First-principles data

CoSn₂/6H-SiC(0001̄) interface; r2SCAN meta-GGA; γ_int 1.24 J/m²
HfOs/4H-SiC(0001) interface; r2SCAN meta-GGA; γ_int 2.09 J/m²
CoSi₂/AlSb(110) interface; r2SCAN meta-GGA; γ_int 1.33 J/m²
W₅Si₃/AlSb(001) interface; r2SCAN meta-GGA; γ_int 1.69 J/m²
Zr₃Au/Si(111) interface; r2SCAN meta-GGA; γ_int -1.33 J/m²
Ti/GaN(101̄0) interface; r2SCAN meta-GGA; γ_int -2.10 J/m²
PtSi/Si(100) interface, with Y segregated at the interface; r2SCAN meta-GGA; γ_int 0.25 J/m²
Pt₃In/InAlAs₂(001) interface; r2SCAN meta-GGA; γ_int 0.28 J/m²
Ta/InP(100) interface; r2SCAN meta-GGA; γ_int -0.63 J/m²
YCu5 on GaSb(001); r2SCAN meta-GGA; γ_int 0.02 J/m²
Pb/AlGaAs₂(001) interface; r2SCAN meta-GGA; γ_int 0.59 J/m²
ScGa₂/4H-SiC(0001) interface; r2SCAN meta-GGA; γ_int 1.53 J/m²